Task: estimate the r2SCAN+rVV10 result for the reaction Si-N + HCl → Si-Cl + H-N of one molecule with one Si-N bond in Hf₂Si₂O₅N₂ glass (at one 1.75 Å bond picked for a low transition state, with the attacked Si bonded to 2 O and 2 N, and the leaving N to 3 Si at angles of 110° and 120° to the bond, with the molecule beside it, before it reacts) (remark: a learned potential made the glass; other bonds change too).
Answer: net charge on the attacked Si by Bader partitioning 3.15 e, Bader charge of the leaving nitrogen -2.30 e, Bader charge on the Cl atom of the molecule -0.60 e and Bader charge on the transferred H atom 0.56 e

Q: What does HSE06 give for Os on Ga's site in zinc-blende GaP [F-43m] (charge 0, spin 1/2, about C3v symmetry, nucleus: Ga with 4 P at 2.36 to 2.40 Å, 3.82 Å from the atom with the most spin, mean of 6 alike) (remark: the isotropic part lacks core polarization)?
A: The ⁶⁹Ga A-tensor eigenvalue of least magnitude is 20.7 MHz, the gallium-69 hyperfine parameter along the principal axis of second-strongest coupling is 21.2 MHz and the ⁶⁹Ga principal hyperfine coupling constant (largest in magnitude) is 24.4 MHz.

Q: What does HSE06 on r2SCAN+rVV10 geometries give for polar orthorhombic (Pca21) Hf₀.₅Zr₀.₅O₂ with Al on 6.25% of the cation sites and Ta on 6.25% of the cation sites ((001)-oriented film at -2% epitaxial strain, biaxial, one Hf₁₄Zr₁₄Al₂Ta₂O₆₄ special quasirandom structure, uniform switching through the Pbcm phase, oxygen ions passing through the cation planes) (remark: not checked against measurements)?
A: The switching barrier E_b is 150.9 meV per formula unit.

Q: What does PBEsol on r2SCAN geometries give for a single Rh interstitial in densified amorphous SiO₂ (charge state +3, E_F at midgap, averaged over the lowest-energy site of each cell) (remark: not checked against measurements; the glass is a bond-switching model)?
A: The solution energy relative to bulk Rh is 9.33 eV and the incorporation energy relative to an isolated Rh atom is 2.65 eV.

Task: estimate the rev-vdW-DF2 result for an ordered monolayer of the phosphonic acid C11H25O3P (R-PO(OH)2 → RPO3H* + ½ H2, R = undecyl) on bare Ta(110) (4.35 molecules per nm², 1 per cell) (remark: this kind of calculation missed its lab check).
Answer: z_max(molecules) − z_max(uncoated surface), excluding H atoms 14.8 angstrom

Q: What does ωB97M-V//r2SCAN+rVV10 give for the reaction Al(CH3CN)* + CH3CN(g) → Al(CH3CN)2* at a top Al atom (originally bonded to 6 F) on 6-fold site of α-AlF₃(011̄2) (simulation cell with a 1.92 nm² cross-section parallel to the surface) (remark: not checked against measurements; a state may be metastable)?
A: The reaction energy of the ligand uptake step is 0.28 eV.

Q: What does B3LYP-D4/C-PCM give for the third transition state in the aqueous cleavage of the Si-N bond of Si(NH2)F2-N(SiH3)2 (a cluster model of silicon nitride) by HF with HCl (3 further explicit waters, etchant at 1 mol/L, its parts already together, associative path; at this point: H transfer)?
A: The internuclear distance of the scissile Si–N bond to the leaving group is 1.868 angstrom and the unsigned wavenumber of the imaginary mode is 517 cm⁻¹.

Task: estimate the HSE06 result for a defect pair of Sr incorporated on the Hf sublattice and W incorporated on the Hf sublattice in HfZrO₄ (hafnium zirconate) [Pc] (ordered phase of the alloy, minimum-energy defect configuration at each q) (remark: not checked against measurements).
Answer: relaxation volume for q = -2, E_F at the VBM 12.4 Å^3 and relaxation volume ΔV_rel of the -2 charge state, Fermi energy at the conduction band edge 8.9 Å^3

Task: estimate the RPBE//rev-vdW-DF2 result for the reaction Hf(Cp)* → Hf(cyclo[CCHCHCHCH])* + H* on Hf/N-terminated HfN(100) (remark: this method puts whole depositions too far uphill).
Answer: reaction energy at infinite separation of the adsorbed species 0.17 eV

Q: What does rev-vdW-DF2 give for substitutional Sc at the Si site 5.0 Å below the Ni/Si-terminated NiSi(010) surface (lattice parameters b < a < c)?
A: The Sc height above the topmost atoms of the clean surface is -4.86 angstrom, the shift of Sc from its lattice site is 0.28 angstrom, the Sc–Ni nearest-neighbour distance is 2.42 angstrom, the Sc–Si nearest-neighbour distance is 2.79 angstrom, the net Bader charge of Sc is 1.40 e and the maximum atomic displacement d_max in the host is 0.41 angstrom.

Task: estimate the r2SCAN result for Mn incorporated on the Nb sublattice in Nb₄N₃ [I4/mmm] (most favorable crystallographically distinct site) (remark: not checked against measurements).
Answer: solution energy of Mn relative to bulk Mn and bulk Nb 1.23 eV

Q: What does rev-vdW-DF2 give for the reaction MoOCl₄* + Al* → MoOCl₃* + AlCl* on Mo(321) precovered with 5.4 Al per nm² (1.11 nm² of surface per periodic cell) (remark: this method missed its lab check on clean surfaces' barriers; the clean surface's value is doubtful; only an estimate, as no saddle converged)?
A: The change in apparent activation energy relative to the clean surface, both measured from the gas phase is 2.51 eV.

Q: What does LDA give for N/H anion-site codoped P21/c monoclinic HfO₂ at 1.56% and 1.56% of anion sites respectively (variable-cell relaxation to zero stress, Hf₃₂O₆₂NH supercell) (remark: not checked against measurements)?
A: The mean electronic dielectric constant is 5.04.

Task: estimate the HSE06 result for Pb incorporated on the Al sublattice in sapphire (aluminum(III) oxide) (total spin moment of 1 μB in the 0 charge state and 0 μB in the -1 charge state).
Answer: (-1/0) level relative to the valence band maximum 4.31 eV and (-1/0) level's depth below the conduction band minimum 3.81 eV

Task: estimate the harmonic transition-state theory on rev-vdW-DF2 result for HBr* dissociation to Br* + H* on Br-precovered (8.6 nm⁻²) Al-terminated Al₃Ti(110) (1.4 nm² of surface per periodic cell) (remark: this method missed its lab check on clean surfaces' barriers; the layer has a lower arrangement that the search missed; the surface itself rearranges; counts from the reactant's rearranged layer; may include a further rebuilding of the surface).
Answer: log10 of the reactive sticking probability at 300 °C, assuming no blocking by the layer -9.0

Task: estimate the harmonic transition-state theory on RPBE//rev-vdW-DF2 result for the reaction N2H4* → NH2NH* + H* on Ru(10-15) precovered with 5.9 C2H5 per nm² (1.35 nm² cell) (remark: the layer has a lower arrangement that the search missed; the barrier may be too high, as the path starts above the reactants' lowest state; the search may have missed a lower arrangement of the layer; any barrier to entering the layer is left out).
Answer: log10 of the reactive sticking probability at 300 °C, assuming no blocking by the layer -15.4

Q: What does RPBE give for S trapped at a vacancy in Co [Fm-3m] (ferromagnetic, S next to 12 Co, including the vacancy's formation, S taken from H2S with release of H2) (remark: not checked against measurements; it has a very soft mode at the vacancy, so its vibrations are rough)?
A: The ZPE-corrected solution energy is 1.10 eV.

Q: What does r2SCAN ΔSCF on r2SCAN+rVV10 geometries give for an F atom (bonded to Hf of the surface) of intact adsorbed ClF3 on HfO₂(1̄11) (monoclinic, fluorinated, F coverage 18.3 nm⁻²) (coverage = 0.76/nm2) (remark: not checked against measurements; the surface is metastable, as it has a lower form; partly dissociated, with a bond stretched by over 18%; a bond of the surface opens)?
A: The E_B(F 1s) − E_B(F 1s of gaseous ClF₃, site bonded to Cl at 1.71 Å) is -0.71 eV, the initial-state part of the F 1s shift (relative to F bonded to Cl in gaseous ClF3, 1.71 Å from its heavy neighbour) is 0.83 eV and the final-state (screening) part of the F 1s shift (relative to F bonded to Cl in gaseous ClF3, 1.71 Å from its heavy neighbour) is -1.54 eV.

Q: What does TASK give for an O vacancy with added H and F near the interface of SiO2 on the polar faces of 4H-SiC (0.9 Å inside the amorphous SiO₂ layer from interface 1, which it forms with the Si face ((0001)) of 4H-SiC) (remark: one site in one model; shallow levels aren't counted; its depth differs with its charge)?
A: The thermodynamically stable charge state with E_F at the 4H-SiC valence band maximum is 2 e and the equilibrium charge state at E_F = E_C in 4H-SiC is 0.00 e.

Task: estimate the HISS result for a Si dangling bond (backed by three N) with P in place of the Si near the interface of SiO2 on Si3N4 (model 2) (2.3 Å into the a-Si₃N₄ from interface 1) (remark: one site in one model; a metastable level in HSE06; its depth differs with its charge; the same calculation in HSE06 missed its lab check).
Answer: (0/-1) charge transition level above the a-Si₃N₄ VBM 4.05 eV

Task: estimate the RPBE//rev-vdW-DF2 result for the reaction Ti(CH3)2Cp2* → Ti(cyclo[CCHCHCHCH])(CH3)2(Cp)* + H* on Si-terminated C54-TiSi2(111) precovered with 5.5 I per nm² (1.82 nm² of surface per periodic cell) (remark: the surface itself rearranges; the layer rearranges into a higher form than its reference, and a lower one may exist; the reactant is unbound in this method, so this means little).
Answer: activation barrier relative to the adsorbed reactant 2.95 eV

Q: What does r2SCAN give for a defect pair of Ge incorporated on the Y sublattice and interstitial O in cubic yttrium sesquioxide (charge +1, C1 symmetry, further mode above the host's phonon bands: the only one, largest on an O with 1 Ge, 3 Y and 2 O as neighbours)?
A: The harmonic vibrational frequency is 672 cm⁻¹.

Task: estimate the r2SCAN result for an O atom (neighbours Ga at 1.93 Å (which has 4 O), Ga at 1.93 Å (4 O), Zn at 1.99 Å (4 O), Zn at 2.20 Å (4 O); 2.36 Å from the defect) at an O vacancy (charge +2; the missing O was bonded to 1 In, 2 Ga and 1 Zn; nearest metals In at 2.2 Å, Ga at 2.3 Å, Ga at 2.3 Å, Zn at 2.4 Å and Ga at 3.2 Å) in amorphous In-Ga-Zn oxide (In:Ga:Zn = 1:2:1) (remark: not checked against measurements; a learned potential made the glass; includes a lasting rearrangement of the glass; without the cell's charged background, about 0.2 eV higher per unit of positive charge; with the core hole its sign may differ).
Answer: O 1s XPS binding energy shift (initial-state approximation) referenced to the mean of all O sites in the defect-free film 1.50 eV and initial-state contribution to the O 1s binding energy shift, referenced to the same atom with no defect present 0.73 eV

Q: What does LAK on r2SCAN geometries give for a Ga atom (bonded to 5 O; to 4 O without the defect; 2.47 Å from the defect) at interstitial H (charge -1; as a hydroxyl; nearest metals Zn at 2.5 Å, Ga at 2.5 Å, Ga at 2.5 Å, Ga at 2.6 Å and Ga at 2.8 Å) in a-GaZnO (Ga:Zn = 5:1) (remark: such values missed their lab check; a learned potential made the glass; metals trap two of the electrons; includes a lasting rearrangement of the glass)?
A: The ⁷¹Ga quadrupolar coupling constant C_Q is 15.1 MHz.